Computed values

r²SCAN-D4//ωB97X-D3(BJ) gives gaseous MnCp(CO)(CNMe) (name: carbonyl(cyclopentadienyl)(methyl isocyanide)manganese) (remark: the singlet is spin-contaminated, so the true gap may differ much; a ground state's spin is unsure) a S–T gap E_singlet − E_triplet (without ZPVE) of 0.23 eV.
ωB97M-V//ωB97X-D3(BJ) predicts that gaseous CoCp(NCMe) (name: (acetonitrile)(cyclopentadienyl)cobalt) (remark: the singlet is spin-contaminated, so the true gap may differ much; a ground state's spin is unsure) has a S–T gap E_singlet − E_triplet (without ZPVE) of 0.45 eV.